When ordered AlP₀.₈As₀.₂ (R3m) is calculated with GGA-PBEsol, the volume is 20.9 Å³/atom.
We ran GGA-PBE on the niobium vanadium phosphide NbVP₂ (Imm2) (-3% (001) biaxial strain) and found that its volume is 14.3 Å³/atom.
When ordered W₀.₅Mo₀.₅N (P6₃/mmc) is calculated with r²SCAN, the volume is 10.1 Å³/atom.
We ran MACE-MPA-0 (machine-learned potential) on CoRuSn4 (P4/mmm) and found that its volume is 20.5 Å³/atom.